Computed values

| Compound | Space group | System | Theory | Remark | Ionization energy [eV] |
|---|---|---|---|---|---|
| Al1 Ba1 H1 Sn1 | - | film, in (112̄0) orientation,, with a thickness of about 11 Å, orientation given in the ordered crystal's own axes | DFT-HSE06 | - | 4.01 |
| cadmium polonide(1 1 0) slab | F4̄3m | 11.8-Å-thick slab | DFT-PBEsol | - | 4.82 |
| Pb2 Sr1 Te3(112̄0) slab | P3̄m1 | 9.2-Å-thick slab | sX-LDA | - | 5.00 |
| Ru1 Se1 Te1(0 0 1) slab | P2₁/c | 12.3-Å-thick slab | DFT-HSE06 | - | 5.22 |
| Bi1 Os1 Se1(0 1 0) slab | P2₁/c | 12.8-Å-thick slab | optPBE-vdW | - | 4.74 |
| Cs2 Mn1 Sn1 Te4(0 0 1) slab | Fddd | 12.7-Å-thick slab | DFT-HSE06 | - | 4.77 |
| Ba1 O6 Rh1 Ta1(112̄0) slab | P312 | 7.9-Å-thick slab | DFT-HSE06 | - | 6.84 |
| Br1 I2 La1 | Cmcm | 2D sheet, 2-layer | HSE12s | - | 6.95 |
| Ac1 As1 O1 Zn1(1 0 0) slab | P4/nmm | 4.1-Å-thick slab | DFT-r2SCAN | - | 4.29 |
| As3 Ga5 N1 P1(0 1 0) slab | Cm | 7.6-Å-thick slab | DFT-r2SCAN | - | 5.40 |
| Ba1 F6 Mo1 | - | film, in (112̄0) orientation,, thickness ≈ 11 Å, indices referred to the ordered cell, Br substituted for the outermost F | HISS | - | 7.72 |
| Cs2 F6 Fe1(112̄0) slab | P3̄m1 | 9.1-Å-thick slab | DFT-r2SCAN | - | 6.32 |
| Cl4 Hg1 K2(0 1 0) slab | C2/m | 6.2-Å-thick slab | WC | - | 5.29 |
| Cl1 H2 Ho1 O2(0 1 0) slab | P2₁/m | 3.6-Å-thick slab | HLE17 | - | 8.54 |
| C3 Ca3 Se1(112̄0) slab | P6̄m2 | 6.1-Å-thick slab | r2SCAN+D3(BJ)-ATM | - | 3.21 |
| Ag2HgGeS3Te | Cm | (010) surface, 4.0 Å film | HISS | - | 6.54 |
| Cl6 Mg1 Rb1 Rh1(112̄0) slab | P312 | 9.4-Å-thick slab | HISS | - | 8.43 |
| orthorhombic zinc germanium nitride(0 1 0) slab | Pna2₁ | 9.6-Å-thick slab | LAK | - | 6.24 |
| I6 Rb2 Re1(1 1 1) slab | Fm3̄m | 19.4-Å-thick slab | TASK | not the ground state | 5.85 |
| Hg1 Mg1 S3 Zn1(0 1 0) slab | Imm2 | 8.0-Å-thick slab | HSEsol | - | 6.41 |
| K2Pd3Te4 | Fmmm | (001) surface, 13.5 Å film | DFT-HSE06 | - | 3.95 |
| Al1 Cu1 Se1 Te1(0 1 0) slab | Cc | 8.2-Å-thick slab | WC | - | 5.02 |
| Hf2SnSe6 | P-31m | sheet, 3 layers | DFT (LDA) | - | 5.96 |
| Ag2 Ge1 Te3(0 1 0) slab | Cc | 6.7-Å-thick slab | HSEsol+SOC | - | 5.50 |
| SnZnTe2 | P63mc | sheet, 1 layer | HISS | doubtful | 6.46 |
| Br2 Nb1 S2 | C2/m | 2D sheet, 2-layer | HSE06+D3 | - | 6.24 |
| Hf5S8Se2 | C2/m | sheet, 2 layers | HISS | - | 7.08 |
| Ca1 Mg1 P2 Se6 | - | neutral magnesium antisite on the selenium site in a sheet, cell size N_atoms = 30 | DFT-HSE06 | doubtful | 6.04 |
| Pb3CdSSe3 | Imm2 | sheet, 2 layers | rVV10 | doubtful | 4.81 |
| Be1 Cu2 I4(1 0 1) slab | I4̄2m | 15.8-Å-thick slab | WC | - | 5.32 |
| Pb3SnSe4 | I4/mmm | (100) surface, 12.1 Å film | DFT-HSE06 | - | 4.44 |
| Pb3 Se2 Sn2 Te3(1 1 0) slab | C2/m | 8.3-Å-thick slab | DFT (LDA) | - | 4.84 |